DFT (PBEsol) predicts that substitutional Ni on the Ta site (Ni_{Ta}) in rock-salt CTa in Fm-3m, #225 (remark: it may have changed its form; not checked against measurements) has a formation energy shift under -2% in-plane biaxial strain on (001) of -210 meV.
hybrid DFT (HSE06) predicts that F on O's site next to N on O's site in rhombohedral LaAlO3 in R-3c (in its lowest form at each charge) (remark: rough, as the host's stress is far from linear; it may have changed its form; not checked against measurements) has a formation energy at -2% (001) biaxial strain relative to the unstrained crystal, q = 0 of 127 meV.